Computed values

We ran PBEsol+DMFT on S-site Se (Se$_\text{S}$) in CrRbS$_{2}$O$_{8}$ in P$\bar{3}$, #147 (1 in 6) and found that its largest persistent d-electron local moment in the paramagnet is 2.941 μB and its maximum equal-time d-shell moment is 3.073 μB.

We ran PET-OMat-S (machine-learned potential) on a neutral N vacancy (V$_\text{N}$) (site 3 of 3) in In$_{2}$Sc$_{3}$YN$_{6}$ in C2, #5 (36-atom cell, from the pure elements) and found that its defect formation enthalpy ΔH$_{f}$ is 2.5 eV.

When RbCsHOCl in Cm, #8 is calculated with PBEsol, the computed largest energy gap near the Fermi level is 3.183 eV and the computed ε(lowest unoccupied) − ε(highest occupied) is 3.183 eV.

When the (0 1 0) Sn$_{2}$Ge$_{3}$Se$_{4}$Te surface in Cm, #8 (4.1 Å film) is calculated with HSE06, the specific surface energy is 0.1 J/m².

Measurements on Al2Pu (Fd-3m) find a = 7.848 Å (Cu2Mg type, Al-rich). When C15 Al$_{2}$Pu is calculated with PBEsol, the lattice constant a is 7.659 angstrom.

When SnInCu in R$\bar{3}$m, #166 is calculated with MS0 (remark: doubtful: it includes the strain energy of another functional's geometry), the enthalpy of formation is -0.1 eV atom⁻¹.

When a neutral W-on-Nb antisite defect (W$_\text{Nb}$) in RuWNbTi in Pmmm, #47 (32-atom cell) is calculated with r2SCAN, the DOS within ~0.4 eV of E$_{F}$ is 0.557 states/eV per atom.

When In substituting for Sn (site 2 of 2) in Pb3Sn3Se2Te4 in C2/m (16.7% In) is calculated with HSE06, the computed ε(lowest unoccupied) − ε(highest occupied) is 0.000 eV.

When a neutral Co-on-In antisite defect (Co$_\text{In}$) (8-fold site) in In$_{3}$AuCo in P3m1, #156 (30-atom cell, from the pure elements) is calculated with PBEsol, the defect formation enthalpy ΔH$_{f}$ is 1.8 eV.

We ran r2SCAN+SOC on the (001) surface of Ba2Sr2Ca3 in P-1 (17.4 Å film) (remark: doubtful: it includes the strain energy of another functional's geometry) and found that its specific surface energy is 0.5 J/m².

We ran HSE06 on a neutral H interstitial in In7P5Sb2 in P1 (28-atom cell) and found that its computed largest energy gap near the Fermi level is 0.523 eV and its computed ε(lowest unoccupied) − ε(highest occupied) is 0.000 eV.

We ran PBEsol+SOC on Ni$_{5}$CoFe$_{5}$Mn in P4mm, #99 and found that its DOS within ~0.4 eV of E$_{F}$ is 1.002 states/eV per atom, its maximum spin magnetic moment on a single atom is 2.480 μB and its maximum on-site orbital magnetic moment (absolute value) is 0.054 μB.

When Cd$_{2}$Mg$_{2}$S$_{3}$Se in Pmmm, #47 is calculated with PBEsol, the enthalpy of formation is -0.9 eV atom⁻¹.

Experiment gives Al2O3 (phase not stated) an electron affinity of 1 eV. When the (1 1 0) alumina surface in C2/c, #15 (9.3 Å film) is calculated with LAK, the electron affinity (EA) is 3.7 eV.

When a neutral Zn vacancy (V$_\text{Zn}$) (site 2 of 4) in Zn$_{8}$Ca$_{3}$Sr in P3m1, #156 (36-atom cell, from the pure elements) is calculated with r2SCAN, the defect formation enthalpy ΔH$_{f}$ is 1.5 eV.

When Co-site Ga (Ga$_\text{Co}$) in CoRu$_{5}$MoW in Amm2, #38 (1 in 4) is calculated with r2SCAN+rVV10 (remark: doubtful: it includes the strain energy of another functional's geometry), the substitution energy is -0.7 eV.